Calculated properties

Within ωB97M-V/SMD//B3LYP-D4, HF2⁻-induced Si–C bond scission in Si(OSiH3)3–CH3 (low-k OSG cluster model) in aqueous solution (with 3 extra explicit water molecules and 1 M etchant, via an associative route) (remark: this method missed its lab check; the change with temperature is unreliable) is found to have a Gibbs energy of activation at 80 °C taken as the largest increase from the reactants or any preceding minimum of 169.8 kJ mol⁻¹ and a log10 of the pseudo-first-order Eyring rate constant per bond in s⁻¹ at 80 °C and 1 mol/L etchant of -12.3.
The O_i-N_i associate in 4H-SiC (minimum-energy configuration at every charge state) was studied in r²SCAN (remark: not checked against measurements), where its (+1/-1) level relative to the valence band maximum equals 1.18 eV, its d(ET − EV)/dp, +1/-1 level equals -2 meV/GPa and its d(EC − ET)/dp, +1/-1 level equals 4 meV/GPa.
Within r2SCAN+rVV10, a surface Ge atom (bonded to 3 Ge, and to Cl of the adsorbate; 0.6 Å below the adsorbate-free surface's top heavy atom) beside intact adsorbed HfCl4 on clean (100) surface of germanium with p(2×2) ordering of buckled dimers (surface coverage 0.78 nm⁻²) is found to have a d_min(Ge–Ge) of 2.48 Å, a longest Ge–Ge bond length of 2.58 Å and a Ge(surface)-Cl(adsorbate) bond distance of 2.52 Å.
Methoxo(methyl)bis(methylcyclopentadienyl)hafnium adsorbed on a full inhibitor layer of aniline (bound by aniline → C6H6N* + ½ H2; 5.4 per nm²) on clean copper (111) surface (in-plane cell area 1.48 nm², pressure of the gas 10 Pa) was studied in transition-state theory on rev-vdW-DF2//r2SCAN+rVV10 (remark: not checked against measurements; with estimated vibrations), where its common logarithm of the fraction of sites occupied by the intact molecule at equilibrium at 250 °C, disregarding reactions equals -10.5.
Mg at the coincidence interface of Cu(111) with β-Si3N4(0001) (one solute atom per 0.50 nm², matched at 9:1 surface cells, rotated by 0°, Si3N4 strained by -0.3% and -0.3%) was studied in GGA-PBEsol (remark: not checked against measurements; an idealized interface, with no sites tried inside the Si3N4), where its E_seg at the most favorable segregation site, relative to a substitutional site in bulk Cu (negative if bound) equals -0.70 eV.
Within r²SCAN, Ru on C's site in C (space group Fd-3m) (net spin 0 μB at charge 0 and 1 μB at charge -1) (remark: one charge would lose its carrier to a band; such energies were too low in their lab check) is found to have a vertical optical ionization energy, electron to the conduction band, initial charge state -1 of 0.27 eV and a vertical photoluminescence energy for hole capture at charge -1 of 4.09 eV.
Mo(100) with one Mo atom 1.4 Å below the surface replaced by P was studied in r2SCAN+rVV10 on rescaled rev-vdW-DF2 geometries (remark: the same calculation in rev-vdW-DF2 missed its lab check on pure metals), where its substitution energy E_sub with PH3 gas minus 3/2 H2 as the P reservoir and solid Mo as the Mo reservoir equals -0.21 eV and its E_seg (vs. equivalent site 4.6 Å deep, negative when this site is preferred) equals -0.55 eV.
Within r2SCAN+rVV10, the reaction Si-CH3 + NH3 → Si-NH2 + CH4 of one molecule with one Si-CH3 bond in organosilicate glass (SiCOH) with one methyl group to three Si (modelled as Si30C10O55H30) (at one 1.83 Å bond picked for a low product, with the attacked Si bonded to 3 O and 1 C, and the leaving C to 3 H and 1 Si at angles of 109°, 112° and 113° to the bond, in the product) (remark: the glass is a bond-switching model) is found to have an atoms-in-molecules (AIM) charge on the Si undergoing attack of 3.23 e and a partial charge (Bader) on the molecule's N of -1.64 e.
Within r2SCAN-D4//ωB97X-D3(BJ), the reaction TaF2Cl3(g) + e⁻ → TaFCl3⁺(g) + F(g) + 2e⁻ (remark: not checked against measurements) is found to have a thermodynamic threshold (T = 0 K) of 12.84 eV.
polar orthorhombic (Pca21) Hf0.5Zr0.5O2 with uncompensated vacancies on 1.56% of the O sites ((001) film at +2% biaxial strain, one quasi-random Hf16Zr16O63 cell, single domain, axis 1 the long one and 3 along the polarization as counted from fluorite) was studied in r²SCAN (remark: not checked against measurements), where its piezoelectric stress constant e33 equals -2.24 C/m2, its piezoelectric stress constant e31 equals -3.24 C/m2, its piezoelectric stress constant e32 equals -2.04 C/m2, its piezoelectric stress constant e15 equals -0.62 C/m2 and its piezoelectric stress constant e24 equals 0.47 C/m2.
The reaction Hf-N + NH3 → Hf-NH2 + H-N of one molecule with one Hf-N bond in Hf2Si2O5N2 glass (at one 2.01 Å bond picked for a low transition state and for a low product, with the attacked Hf bonded to 4 O and 2 N, and the leaving N to 2 Si and 1 Hf at angles of 121° and 138° to the bond) was studied in PBE0-D3(BJ) on r2SCAN+rVV10 geometries (remark: a learned potential made the glass; the attacked bond doesn't fully break; a higher saddle may lie on the way), where its calculated transition-state band gap at Γ equals 5.18 eV.
An inhibitor layer of butyl(dimethylamino)dimethylsilane (bound by SiMe2(nBu)(NMe2) → SiC8H20N* + ½ H2) on bare W(110) (1.48 nm² cell) was studied in RPBE//r2SCAN+rVV10 (remark: r2SCAN+rVV10 missed its lab check on layers' densities and losses), where its saturated surface coverage, with filling stopped when sites run out or the energy gain per further molecule is more than 1.5 eV below that of the first equals 2.0 molecules per nm².